First-principles data

Calculations on the isolated neutral Ni–Cu diatomic system (lowest electronic state found, relative to the separate atoms) with scalar-relativistic LDA (remark: not checked against measurements) yield an interaction energy at a separation of 0.6 Å of 651.4 eV, an interaction energy at a separation of 0.7 Å of 378.2 eV, an interaction energy at a separation of 0.8 Å of 227.1 eV, an interaction energy at a separation of 0.9 Å of 135.5 eV, an interaction energy at a separation of 1 Å of 79.98 eV and an interaction energy at a separation of 1.1 Å of 47.05 eV.

Calculations on the isolated neutral O–S diatomic system (lowest electronic state found, relative to the separate atoms) with scalar-relativistic MP2 (remark: not checked against measurements) yield an interaction energy at a separation of 0.8 Å of 65.86 eV, an interaction energy at a separation of 0.9 Å of 32.60 eV, an interaction energy at a separation of 1 Å of 13.94 eV, an interaction energy at a separation of 1.1 Å of 3.690 eV, an interaction energy at a separation of 1.2 Å of -1.732 eV and an interaction energy at a separation of 1.3 Å of -4.391 eV.

Calculations on the isolated neutral N–Sr diatomic system (lowest electronic state found, relative to the separate atoms) with scalar-relativistic LDA (remark: not checked against measurements) yield an interaction energy at a separation of 1.6 Å of -0.766 eV, an interaction energy at a separation of 1.8 Å of -2.199 eV and an interaction energy at a separation of 2 Å of -2.345 eV.

With scalar-relativistic PBE0, we obtain for the isolated neutral B–Au diatomic system (lowest electronic state found, relative to the separate atoms) (remark: not checked against measurements) an interaction energy at a separation of 0.2 Å of 6267.5 eV, an interaction energy at a separation of 0.25 Å of 3860.3 eV, an interaction energy at a separation of 0.3 Å of 2537.2 eV, an interaction energy at a separation of 0.35 Å of 1722.7 eV, an interaction energy at a separation of 0.4 Å of 1200.8 eV and an interaction energy at a separation of 0.45 Å of 860.5 eV.

With scalar-relativistic MP2, we obtain for the isolated neutral B–Ga diatomic system (lowest electronic state found, relative to the separate atoms) (remark: not checked against measurements) an interaction energy at a separation of 0.1 Å of 10848.0 eV, an interaction energy at a separation of 0.125 Å of 7528.6 eV, an interaction energy at a separation of 0.15 Å of 5449.1 eV, an interaction energy at a separation of 0.2 Å of 3090.6 eV, an interaction energy at a separation of 0.25 Å of 1906.5 eV and an interaction energy at a separation of 0.3 Å of 1263.3 eV.

Calculations on the isolated neutral Co–Ni diatomic system (lowest electronic state found, relative to the separate atoms) with scalar-relativistic LDA (remark: not checked against measurements) yield an interaction energy at a separation of 2 Å of -3.791 eV.

With scalar-relativistic PBE0, we obtain for the isolated neutral Br–Tl diatomic system (lowest electronic state found, relative to the separate atoms) (remark: not checked against measurements) an interaction energy at a separation of 0.35 Å of 9696.1 eV, an interaction energy at a separation of 0.4 Å of 6699.0 eV, an interaction energy at a separation of 0.45 Å of 4726.3 eV, an interaction energy at a separation of 0.5 Å of 3364.5 eV, an interaction energy at a separation of 0.6 Å of 1806.8 eV and an interaction energy at a separation of 0.7 Å of 1051.5 eV.

Calculations on an isolated pair of neutral Ge and La atoms (lowest electronic state found, relative to the separate atoms) with scalar-relativistic LDA (remark: not checked against measurements) yield an interaction energy at a separation of 0.7 Å of 835.1 eV, an interaction energy at a separation of 0.8 Å of 500.2 eV, an interaction energy at a separation of 0.9 Å of 306.8 eV, an interaction energy at a separation of 1 Å of 196.4 eV, an interaction energy at a separation of 1.1 Å of 129.8 eV and an interaction energy at a separation of 1.2 Å of 86.64 eV.

Calculations on the isolated neutral Fe–Se diatomic system (lowest electronic state found, relative to the separate atoms) with scalar-relativistic LDA (remark: not checked against measurements) yield an interaction energy at a separation of 1.2 Å of 35.18 eV, an interaction energy at a separation of 1.3 Å of 20.23 eV, an interaction energy at a separation of 1.4 Å of 10.83 eV, an interaction energy at a separation of 1.5 Å of 4.677 eV, an interaction energy at a separation of 1.6 Å of 0.648 eV and an interaction energy at a separation of 1.8 Å of -3.403 eV.

With scalar-relativistic Hartree-Fock, we obtain for the isolated neutral Ne–Zr diatomic system (lowest electronic state found, relative to the separate atoms) (remark: not checked against measurements) an interaction energy at a separation of 1.8 Å of 3.041 eV, an interaction energy at a separation of 2 Å of 1.473 eV, an interaction energy at a separation of 2.2 Å of 0.738 eV, an interaction energy at a separation of 2.4 Å of 0.415 eV, an interaction energy at a separation of 2.6 Å of 0.262 eV and an interaction energy at a separation of 2.8 Å of 0.179 eV.

Calculations on an isolated pair of neutral Tc and Pb atoms (lowest electronic state found, relative to the separate atoms) with scalar-relativistic r2SCAN (remark: not checked against measurements; r2SCAN's free Tc atom has a configuration that isn't the lowest in CCSD(T); lacks spin-orbit coupling, which matters here) yield an interaction energy at a separation of 1.8 Å of 9.175 eV, an interaction energy at a separation of 2 Å of 1.970 eV, an interaction energy at a separation of 2.2 Å of -1.214 eV and an interaction energy at a separation of 2.4 Å of -2.401 eV.

Calculations on the isolated neutral Mn–Sn diatomic system (lowest electronic state found, relative to the separate atoms) with scalar-relativistic LDA (remark: not checked against measurements) yield an interaction energy at a separation of 0.7 Å of 603.5 eV, an interaction energy at a separation of 0.8 Å of 368.7 eV, an interaction energy at a separation of 0.9 Å of 236.9 eV, an interaction energy at a separation of 1 Å of 154.9 eV, an interaction energy at a separation of 1.1 Å of 100.8 eV and an interaction energy at a separation of 1.2 Å of 64.92 eV.